We ran the study of a defect in HSE06 (with r2SCAN's lattice and size correction) on a Sb dopant on a Sn site in O₁₀Sn₂Ti₃ (space group Cmm2) and found that its defect's donor level by HSE06, below the conduction-band bottom is 0.48 eV and its defect's deepest level by HSE06, from the nearer band edge is 0.48 eV. We ran a hydrogen-like model (on r2SCAN+rVV10's band mass) on Se on P's site in zinc-blende InP (space group F-43m) (remark: a hydrogen-like estimate) and found that its defect's donor level by HSE06, below the conduction-band bottom is 0.01 eV and its defect's deepest level by HSE06, from the nearer band edge is 0.01 eV. When a Sn dopant on a Mg site in ordered Mg₀.₅Cd₀.₂₅Zn₀.₂₅Se (space group I4̄2m) is calculated with the study of a defect in HSE06 (with r2SCAN+rVV10's lattice and size correction), the defect's donor level by HSE06, below the conduction-band bottom is 1.05 eV and the defect's deepest level by HSE06, from the nearer band edge is 1.32 eV. When interstitial H in galena (PbS) (space group Fm-3m) is calculated with a hydrogen-like model (on r2SCAN+rVV10's band mass) (remark: a hydrogen-like estimate), the defect's donor level by HSE06, below the conduction-band bottom is 0.00 eV and the defect's deepest level by HSE06, from the nearer band edge is 0.00 eV. When a Bi dopant on a Ga site in BaGa₄O₇ (space group C2/c) is calculated with the study of a defect in HSE06 (with r2SCAN's lattice and size correction), the defect's donor level by HSE06, below the conduction-band bottom is 3.31 eV and the defect's deepest level by HSE06, from the nearer band edge is 0.99 eV. We ran a hydrogen-like model (on r2SCAN's band mass) on S on As's site in zinc-blende GaAs (space group F-43m) (remark: a hydrogen-like estimate) and found that its defect's donor level by HSE06, below the conduction-band bottom is 0.01 eV and its defect's deepest level by HSE06, from the nearer band edge is 0.01 eV. We ran the study of a defect in HSE06 (with r2SCAN's lattice and size correction) on interstitial H in Ca6Ge2O (space group P21/c) and found that its defect's donor level by HSE06, below the conduction-band bottom is 0.04 eV, its defect's acceptor level by HSE06, above the valence-band top is 0.80 eV, its defect's deepest level by HSE06, from the nearer band edge is 0.04 eV and its formation energy of interstitial H⁺ at the valence-band top, from H2 gas, by HSE06 is -0.58 eV. We ran the study of a defect in HSE06 (with r2SCAN's lattice and size correction) on a Ta dopant on a Hf site in cotunnite HfO₂ and found that its defect's donor level by HSE06, below the conduction-band bottom is 0.60 eV, its defect's acceptor level by HSE06, above the valence-band top is 4.78 eV and its defect's deepest level by HSE06, from the nearer band edge is 0.60 eV. We ran the study of a defect in HSE06 (with r2SCAN+rVV10's lattice and size correction) on a Ti dopant on a Mg site in Mg₃Se₂Te (space group Cc) and found that its defect's donor level by HSE06, below the conduction-band bottom is 1.64 eV and its defect's deepest level by HSE06, from the nearer band edge is 1.60 eV. When a vacancy on the In sublattice in AsHgInSe (space group R3m) is calculated with a hydrogen-like model (on r2SCAN+rVV10's band mass) (remark: a hydrogen-like estimate), the defect's donor level by HSE06, below the conduction-band bottom is 0.00 eV and the defect's deepest level by HSE06, from the nearer band edge is 0.00 eV. When Ge on the Mg site in GeMg₂O₄ (space group Pnma) is calculated with the study of a defect in HSE06 (with r2SCAN's lattice and size correction), the defect's donor level by HSE06, below the conduction-band bottom is 1.88 eV and the defect's deepest level by HSE06, from the nearer band edge is 1.88 eV. When Sn on Bi's site in Bi4As2Se3 (space group P-3m1) is calculated with the study of a defect in HSE06 (with r2SCAN+rVV10's lattice and size correction), the defect's donor level by HSE06, below the conduction-band bottom is 0.16 eV, the defect's acceptor level by HSE06, above the valence-band top is 0.48 eV and the defect's deepest level by HSE06, from the nearer band edge is 0.16 eV. When P on Te's site in Si19Te8 (space group R3c) is calculated with the study of a defect in HSE06 (with r2SCAN's lattice and size correction), the defect's donor level by HSE06, below the conduction-band bottom is 1.03 eV, the defect's acceptor level by HSE06, above the valence-band top is 0.40 eV and the defect's deepest level by HSE06, from the nearer band edge is 0.40 eV. We ran the study of a defect in HSE06 (with r2SCAN+rVV10's lattice and size correction) on interstitial Cu in Cu2Ga2Te3S (space group C2) and found that its defect's donor level by HSE06, below the conduction-band bottom is 0.13 eV, its defect's acceptor level by HSE06, above the valence-band top is 1.43 eV and its defect's deepest level by HSE06, from the nearer band edge is 0.13 eV. We ran the study of a defect in HSE06 (with r2SCAN+rVV10's lattice and size correction) on a Zn interstitial in ordered GaSb₀.₇₅As₀.₂₅ (space group P4̄3m) and found that its defect's donor level by HSE06, below the conduction-band bottom is 0.07 eV and its defect's deepest level by HSE06, from the nearer band edge is 0.07 eV. We ran the study of a defect in HSE06 (with r2SCAN's lattice and size correction) on a Co dopant on a Mg site in karrooite (MgO₅Ti₂) (space group Cmcm) and found that its defect's donor level by HSE06, below the conduction-band bottom is 2.72 eV and its defect's deepest level by HSE06, from the nearer band edge is 1.78 eV.